intragranular diffusion of Sc in bulk Rh
functional: PBEsol
remark: the same calculation in r2SCAN missed its lab check
Em of the Sc–vacancy complex on Rh sites: 1.93 eV